Simulation summary

Crystal	Case	Functional	Sc-N Wiberg bond order (bond to the leaving group)	Charge of the central Sc in Knizia's intrinsic atomic orbital scheme [e]	IAO partial charge of the leaving nitrogen atom [e]
transition state for acid hydrolysis of the Sc-N bond of Sc(OH)₂(H₂O)-NHSc(OH)₂(H₂O) (a ScN cluster model) by H₃O⁺ in water	3 further explicit waters, etchant at 1 mol/L, hydrolysis; at this point: Sc-N breaks and 2 H transfers	ωB97M-V/SMD//B3LYP-D4	0.13	1.37	-1.01